We ran GGA-PBE on a sheet of ordered Zr0.5Ti0.5SnS4 (biaxially strained in plane by +1%) and found that its calculated electronic band gap is 0.23 eV.
When Bi2Te3 [R-3m] is calculated with B3LYP, the calculated electronic band gap is 0.92 eV. Measurements on it find a band gap of 0.13 eV (298 K).
We ran r2SCAN meta-GGA on Ti3C2Ge [P63/mmc] (-1% uniaxial strain along [1-100]) and found that its calculated electronic band gap is 0.00 eV. In experiments on unstrained Ti3C2Ge (MAX phase, P63/mmc), the band gap is 0 eV (a metal, no gap).
When a sheet of MoSe2 (using the MoS2 cell parameters) is calculated with AM05, the calculated electronic band gap is 1.41 eV.
When InI [Cmcm] is calculated with GW (G₀W₀@PBE), the calculated electronic band gap is 1.85 eV.
We ran GGA-PBE on ordered YIn0.5Ga0.5O3 [P-6m2] and found that its calculated electronic band gap is 2.19 eV.
We ran GGA-PBEsol on Si2GeO6 [C2] (under biaxial strain of -1.6% in the (010) plane) and found that its calculated electronic band gap is 4.56 eV.
When ordered Sb2Se1.5Te1.5 [P-1] (biaxially strained by +2% in the (001) plane, cell otherwise fixed) is calculated with r²SCAN+rVV10 (remark: doubtful: the gap is so narrow that the bands may be crossed or inverted), the calculated electronic band gap is 0.04 eV. In experiments on unstrained Sb2Se1.5Te1.5 (alloy), the optical gap is 0.09 eV (optical properties).